Calculated properties

Hf2SSe3 in Pm, sheet, 3 layers
functional: r2SCAN+D3(BJ)
hole mass (harmonic mean over directions): 0.211 m_e